We ran RPBE//rev-vdW-DF2 on MoOF4* dissociation to MoF4* + O* at the (321) surface of molybdenum (remark: it probably has a faster way to split; no saddle, as the path falls straight to the products) and found that its energy of the highest point on the proposed path relative to the adsorbed reactant is 0.34 eV and its maximum energy along the proposed reaction path, relative to the gas-phase reactant is -2.40 eV.

We ran PBEsol on Al substituting for Ru at the coincidence interface of RuAl(110) with Si-terminated 3C-SiC(111) (one antisite in an interface area of 1.64 nm², surface-cell ratio 13:20, relative rotation 16.1°, mismatch accommodated in SiC (0.8%, -1.3%)) (remark: the same calculation in r2SCAN missed its lab check; an idealized interface, with no sites tried inside the SiC; includes a transfer of charge that parted faces wouldn't have) and found that its Rice–Wang ΔW_sep per antisite atom (SiC fracture surface, < 0 embrittling) is 0.04 eV.